First-principles data

Na$_{2}$ZnSiS$_{4}$ [Pc], at the lattice parameters of Ag$_{2}$ZnSiS$_{4}$ / DFT (PBEsol) (remark: doubtful) / hole conductivity effective mass (directional harmonic mean): 1.972 m0
Ag$_{2}$CuSnS$_{4}$ [I-42m] / PET-OMat-S (machine-learned potential) / lowest optical phonon frequency at Γ (imaginary shown as negative): 55.27 cm^-1
iridium, biaxial ε$_{∥}$ = -1.5%, (110) plane / rMS-RPBEl / density of states within about 0.2 eV of the Fermi energy: 0.840 states/eV per atom / Fermi-surface average of v$_{F}$: 8.341 10⁵ m/s / energy difference ΔE with respect to the unstrained lattice: 17.57 meV atom⁻¹ / direction-averaged in-plane stress σ$_{ip}$ (positive for tension): -13.74 GPa
ScSbLa2O6 [R3] / MACE-MPA-0 (machine-learned potential) / Voigt–Reuss–Hill shear modulus: 19.82 GPa / VRH Young's modulus: 55.23 GPa / elastic stiffness constant C$_{11}$: 140.4 GPa / elastic stiffness constant C$_{12}$: 78.52 GPa / elastic stiffness constant C$_{13}$: 57.62 GPa / elastic stiffness constant C$_{33}$: 115.0 GPa